DFT results

lithium mercury tin selenide (Li2HgSnSe4) (space group I-42m) by r2SCAN+rVV10 => bulk modulus 37 GPa
rubidium scandium vanadium oxide (Rb3ScV2O8) (space group P-3m1) by DFT-HSE06 => theoretical band gap 4.72 eV
vanadium oxide (V8O15) (space group P-1) by r2SCAN, Reuss's bound at 300 K => Reuss bulk modulus at 300 K by r2SCAN 199.2 GPa
rock-salt yttrium monosulfide (space group Fm-3m) by isotropic Eliashberg theory in PBEsol => superconducting temperature by isotropic Eliashberg theory 2.5 K; vs lab value: superconducting temperature 2.8 K (single crystal, approximate value, low temperature specific heat)